Computed values

Task: estimate the r2SCAN result for vacancy-mediated migration of Au in titanium aluminum nitride (Ti₂AlN) (P6₃/mmc) (on the Al sublattice, in a pair with one Al vacancy).
Answer: Bader charge of Au (in the lowest state) -2.15 e, magnetic moment of Au (in the lowest state) 0.02 μB, relaxation volume (in the lowest state) 1.5 Å³, shortest Au-Ti distance (in the lowest state) 2.84 Å and shortest Au-Al distance (in the lowest state) 2.89 Å

Q: What does RPBE on rescaled rev-vdW-DF2 geometries give for inward diffusion of B at the N-terminated ε-TaN(10-11) surface (1.2 B atoms/nm², from its most stable site up to 2.15 Å deep to that 2.15 to 4.3 Å deep) (remark: not checked against measurements; metastable, as a structure with a displaced host atom lies over 1 eV lower; the saddle leads to a state with a displaced host atom; not the effective barrier, as the route passes a lower minimum that would trap the atom)?
A: The energy of the saddle point relative to the starting site (without zero-point energy) is 2.78 eV.

Task: estimate the LAK on r2SCAN geometries result for a Zn atom (bonded to 4 O; to 5 O without the defect; 2.08 Å from the defect) at an O vacancy (charge +2; the missing O was bonded to 2 In and 2 Zn; nearest metals Zn at 2.1 Å, Zn at 2.2 Å, In at 2.3 Å, In at 2.8 Å and In at 3.3 Å) in amorphous indium zinc oxide with an atomic In:Zn ratio of 1:1 (remark: such values missed their lab check; a learned potential made the glass).
Answer: quadrupole coupling C_Q of ⁶⁷Zn 10.9 MHz

Task: estimate the r2SCAN result for the W_In defect in indium arsenide (InAs) (charge state +1, 2 unpaired electrons) (remark: the host's gap nearly or wholly closes in this functional).
Answer: on-site force constant of W (in any direction) 15.7 eV/Å²

Q: What does HISS + one-dimensional multiphonon theory with HSE06 coupling give for Re on W's site in 2H-WSe2 (P63/mmc) (net spin 1 μB at charge 0 and 0 μB at charge -1) (remark: a lower electronic state was found; such values missed their lab check badly, and real capture can be far faster)?
A: The direct multiphonon capture cross-section at 300 K (electron capture at charge 0) is 8.2e-15 cm².

Task: estimate the r2SCAN+rVV10 on rescaled r2SCAN geometries result for B trapped at a vacancy of N in TiAlN2 (I41/amd) (remark: not checked against measurements).
Answer: log10 of the vacancies per host atom needed to trap half of the B (100 °C) -84.4, log10 of the vacancies per host atom needed to trap half of the B (400 °C) -46.7 and log10 of the vacancies per host atom needed to trap half of the B (800 °C) -29.2

Task: estimate the rev-vdW-DF2 result for Ru(acac)2(CO)₂(ads) → Ru(CH₃C(O)CHC(CH₂)O)(acac)(CO)₂(ads) + H(ads) on O-precovered Ru(0001) (5.0 O/nm²) (1.59 nm² cell, acac: acetylacetonate) (remark: this method missed its lab check on clean surfaces' barriers).
Answer: activation barrier from the adsorbed reactant 0.07 eV and energy of the transition state less that on the clean surface, both relative to the gas 0.35 eV

Task: estimate the r2SCAN result for AlN:Sb (8.33 cat%), layered hexagonal structure with the layers fixed flat (σ = 0, single SQS configuration, Al₄₄Sb₄N₄₈) (remark: not checked against measurements).
Answer: energy relative to the wurtzite phase 308.8 meV per formula unit

Q: What does r2SCAN give for cobalt silicide (CoSi₂) (Fm3̄m) (cubic fluorite phase, [211] tensile loading, zero lateral and shear stresses) (remark: not checked against measurements; in r2SCAN an instability sets in before the peak)?
A: The engineering tensile strain at the peak stress is 25 %.

Q: What does r2SCAN give for O interstitial defect in amorphous In₂O₃ (at a site where it rests at charge 0 as a peroxide ion, with O bonded to In at 2.20 Å, In at 2.49 Å, In at 2.58 Å, In at 2.65 Å, and O bonded to In at 2.21 Å, In at 2.27 Å, In at 2.31 Å, Fermi level at the conduction band minimum, against ½O2) (remark: a learned potential made the glass; not checked against measurements, and a related check on crystals missed; a single hole may be bound too weakly; one site in one model; a lower form of another sort isn't counted)?
A: The formation energy (charge -1) is 0.65 eV.

Task: estimate the RPBE//r2SCAN+rVV10 result for the reaction Hf(OCH3)3* + F* + Si(CH3)3(OCH3)(g) → Hf(OCH3)4* + SiF(CH3)3(g) at a top Hf atom (originally bonded to 6 F) on amorphous form of HfF₄ (surface area of 1.39 nm² per cell) (remark: not checked against measurements; a state may be metastable; one site of one small amorphous model).
Answer: reaction energy of the ligand's uptake 0.44 eV

Q: What does r2SCAN molecular dynamics give for one impact of a neutral 25 eV Ar atom on bare amorphous Al2O3 (incident along the normal, aimed at a point 0.1 Å from the highest atom, which is O, on a line that passes 0.10 Å from O at the top and 1.49 Å from Al 0.5 Å below the top, slab at 0 K, depths below the host's highest atom, negative above it) (remark: one trajectory, not a mean; a learned potential made the glass)?
A: The depth of the projectile (at 62.6 fs) is -0.16 Å, the depth of the projectile (at 103.8 fs) is 0.07 Å, the depth of the projectile (at 146.3 fs) is -0.09 Å, the depth of the projectile (at 186.8 fs) is -0.45 Å, the depth of the projectile (at 261.4 fs) is -1.37 Å and the depth of the projectile (at 297.4 fs) is -1.87 Å.

Q: What does HSE06 on r2SCAN geometries give for W on C's site at the Lomer edge dislocation in C (Fd-3m) (Burgers vector 1/2⟨110⟩, line along ⟨110⟩, glide plane (001), core structure: 5/7 ring, one defect per 10.1 Å of line) (remark: not checked against measurements; the crystal between the cell's cores is strongly sheared)?
A: The most stable charge state (at the core, Fermi level at mid-gap) is 0.00 e, the most stable charge state (in the bulk, Fermi level at mid-gap) is 0.00 e, the transition level above the bulk valence band (+1/0, at the core) is 1.38 eV, the transition level above the bulk valence band (0/-1, at the core) is 2.81 eV, the transition level above the bulk valence band (-1/-2, at the core) is 3.73 eV and the transition level above the bulk valence band (+2/+1, in the bulk) is 0.41 eV.

Q: What does r2SCAN give for an O atom (bonded to 3 Ga; 3.49 Å from the defect) at an O vacancy holding two H (charge 0; as two H on metals; the missing O was bonded to 1 In, 2 Ga and 1 Zn; nearest metals Ga at 2.0 Å, Ga at 2.2 Å, In at 2.3 Å, Zn at 2.8 Å and Ga at 3.4 Å) in In-Ga-Zn oxide (amorphous, 2:3:1 metal atomic ratio) (remark: not checked against measurements; a learned potential made the glass; with the core hole its sign may differ)?
A: The initial-state O 1s binding-energy shift (relative to its element's mean in the defect-free film) is -0.06 eV and the initial-state O 1s binding-energy shift (relative to the same atom without the defect) is -0.05 eV.

Task: estimate the r2SCAN+rVV10 result for a surface C atom (bonded to 3 Si, and to C of the adsorbate; 0.1 Å above the adsorbate-free surface's top heavy atom) beside intact adsorbed acetic acid on clean hexagonal 4H-SiC(112̄0) (at a coverage of 0.93/nm²) (remark: at best metastable, as a reacted form is lower).
Answer: shortest bond length C-Si 1.85 Å, longest bond length C-Si 2.00 Å and bond length C-C (to the adsorbate) 1.59 Å

Task: estimate the HSE06 result for a regular Si-Si bond with added F near the interface of SiO₂ on Si₀.₅Ge₀.₅(001) strained to Si (at a depth of 1.6 Å in the Si₀.₅Ge₀.₅ from interface 1) (remark: one site in one model; the passivant doesn't stay bonded at the defect; its depth differs with its charge; this method missed its lab check).
Answer: isotropic Ge-73 hyperfine coupling of the atom with the most spin (charge state 0) -64.9 MHz